Computed values

Within r²SCAN+rVV10, CaIrPd (Imma) is found to have a density of states within about 0.2 eV of the Fermi level of 0.508 states/eV per atom. Within mBEEF, Cu2Se3 (Cmcm, #63) (biaxial ε∥ = +2.4%, (010) plane) is found to have a density of states within about 0.2 eV of the Fermi level of 0.486 states/eV per atom. Within DFT-PBEsol, V4IrNi3 (R-3m) (at 3 GPa) is found to have a density of states within about 0.2 eV of the Fermi level of 1.172 states/eV per atom, a spin polarisation near the Fermi level of -17.05 % and a largest spin moment on one atom of 0.407 μB. Ti2Ru7 (Fmmm, #69) (constrained to the Ti2Al7 lattice) was studied in r²SCAN+rVV10, where its density of states within about 0.2 eV of the Fermi level equals 1.476 states/eV per atom.